First-principles data

[TASK] Sr2PdIn2, (001) surface slab, ca. 11 Å thick, in the ordered crystal's own setting, outermost In sites occupied by Al: density of states within about 0.2 eV of the Fermi level = 0.586 states/eV per atom
[r2SCAN+D3(BJ)] ZrSnS2Se2 (C2/m), isolated sheet, 1-layer: cleavage energy = 0.30 J/m²
[PET-MAD-S 1.6 (machine-learned potential)] Al5P2As3 (C2): bulk modulus = 72 GPa
[optB88-vdW] Y2PdGe (001) surface (P2_1/m), 14.5-Å-thick slab: work function = 2.78 eV